Computed values

Within DFT-PBEsol, an ordered alloy with tungsten at a site fraction x = 1/16 on the ruthenium sublattice of Ru (P6₃/mmc) (charge-neutral Ru₁₅W cell with P6̄m2 symmetry, under [0001] uniaxial tensile stress, remaining stresses zero) (remark: not checked against measurements; earlier instabilities weren't tested; the pure host has one before its peak; too small to tell from the k-mesh's error) is found to have a change in ideal tensile strength relative to the pure host of -0.6 %.